DFT results

Calculations on CsAuAgCl3 [Ama2, no. 40] (+2.4% biaxial strain in the (001) plane) with GGA-PBE yield a hole effective mass (harmonic mean over directions) of 3.667 mₑ, an energy relative to the unstrained structure of 1.294 meV atom⁻¹ and a half-trace of the in-plane stress tensor (compression negative) of 0.232 GPa.
Calculations on HfZr2O6 [C2] with GGA-PBE (remark: doubtful) yield a hole effective mass (harmonic mean over directions) of 2.163 mₑ.
Calculations on ScInAlN3 [C2/m, no. 12] (-2.4% biaxial strain in the (100) plane) with LDA (remark: doubtful) yield a hole effective mass (harmonic mean over directions) of 0.455 mₑ and an energy relative to the unstrained structure of 16.16 meV atom⁻¹.
With GGA-PBE, we obtain for ordered Sn0.25Ge0.25Si0.5O2 [Immm, no. 71] (+3% shear strain between [001] and [100]) a hole effective mass (harmonic mean over directions) of 1.478 mₑ, an energy relative to the unstrained structure of 2.522 meV atom⁻¹ and a shear stress component of 2.779 GPa.